DFT results

Crystal; Symmetry; Case; Theory; Remark; Result
cubic Gd1 Ru2; Fd-3m; -; PBEsol+U; not the ground state; computed E_g 0.0 eV
cubic In5 Ni4 Sn3; P-43m; -; PET-OMat-S (machine-learned potential); -; "polycrystalline Poisson's ratio ν (Hill average) 0.304; longitudinal wave speed c_L in a polycrystal 3.966 km/s; transverse acoustic velocity v_T in polycrystalline form 2.104 km/s; Debye temperature from elastic wave velocities 257.3 K"
rhombohedral As1 I1 Mg1 Sr1; R-3m; -; rVV10; -; average volume per atom 32 Å³ per atom
MgCdSSe; P3m1; -; M06-SX; -; computed E_g 2.3 eV
Zr2VCrGe2; Immm; -; r2SCAN+rVV10; doubtful: the cell and its end members may not have kept one structure; ZrVGe–ZrCrGe mixing energy (I4/mmm endmembers as reference) -83.60 meV/atom
hexagonal Ag1 Ba1 Bi1; P-6m2; same cell size and shape as BaAgSb; DFT-PBEsol; -; "N(E) within ~0.2 eV of E_F 0.271 states/eV per atom; ⟨v_F⟩ 2.450 10⁵ m/s"
cubic Ga1 Nb1 O6 Sr2; Fm-3m; -; DFT-PBEsol; -; "lowest optical phonon frequency at Γ (imaginary shown as negative) -113.4 cm⁻¹; mean electronic dielectric constant ε_∞ 4.787; mean long-wavelength refractive index 2.188; birefringence n_∥ − n_⊥ relative to the optic axis 0.000"
trigonal F6 Na1 Pt1 Rb1; P312; -; DD-RSH-CAM; -; computed direct band gap 10.35 eV
orthorhombic Al2 Co2 Ge1 Si1; Imma; -; HISS; -; "N(E) within ~0.4 eV of E_F 0.213 states/eV per atom; spin polarization near E_F 14.94 %; largest on-site spin moment 0.826 μ_B"
orthorhombic Ga3 N1 P2; Imm2; (001) plane strained biaxially by -0.8%; B1WC; -; computed E_g 1.2 eV
Ag4C2S5O; P1; -; DFT-r2SCAN; doubtful: the cell and its end members may not have kept one structure; Ag2CO3–Ag2CS3 mixing energy (P21/m endmembers as reference) -6.017 meV/atom
orthorhombic Au3 In1; Pmm2; -; DFT-r2SCAN; -; "N(E) within ~0.2 eV of E_F 0.265 states/eV per atom; ⟨v_F⟩ 12.34 10⁵ m/s; Drude plasma energy ħω_p averaged over directions 7.729 eV; ρ × λ (directional average) 10.81 10⁻¹⁶ Ω m²"
tetragonal Cd3 Mg3 S4 Se2; P4mm; -; DFT-PBEsol; -; lowest optical phonon frequency at Γ (imaginary shown as negative) 39.60 cm⁻¹
tetragonal Ag2 Sb1 Ti1; P4/mmm; -; BLYP; -; average volume per atom 20 Å³ per atom
triclinic As2 Co4 P2 S3 Se1; P1; -; PET-OMat-S (machine-learned potential); -; "G_Hill 100.9 GPa; Hill-averaged Young's modulus 243.1 GPa; ω_max(Γ) of the simulation cell 404.5 cm⁻¹; Co4P4SeS3–Co4As4SeS3 mixing energy (R3 endmembers as reference) 2.191 meV/atom; polycrystalline Poisson's ratio ν (Hill average) 0.204; longitudinal wave speed c_L in a polycrystal 6.693 km/s"
monoclinic Ag1 Na1 O2; C2/c; -; GW (G₀W₀@r2SCAN); -; computed E_g 3.1 eV